Simulation summary

With GGA-PBE, we obtain for a (101)-oriented YB2C2 surface in P4/mbm (7.3 Å thick) (remark: doubtful: it includes the strain energy of another functional's geometry) a surface energy σ of 1.99 J m-2. Calculations on the (110) face of Ta-Nb compound TaNb3 in Fm-3m (11.7 Å thick) with GGA-PBE yield a surface energy σ of 2.16 J m-2. Calculations on a (11-20)-oriented CuPt-ordered Ga2AsSb surface (6.3 Å thick) with GGA-PBEsol yield a surface energy σ of 0.60 J m-2. With GGA-PBEsol, we obtain for the (110) face of Ti-Nb-Ru compound TiNbRu2 in P4/mmm (6.6 Å thick) (remark: doubtful: it includes the strain energy of another functional's geometry) a surface energy σ of 2.71 J m-2.